Na4Ga3Si3O12Br sodalite was studied in r²SCAN, static, by perturbation theory, where its powder-averaged static SHG coefficient equals 0.68 pm/V and its largest static nonlinear optical coefficient d for parallel polarisations equals 0.92 pm/V.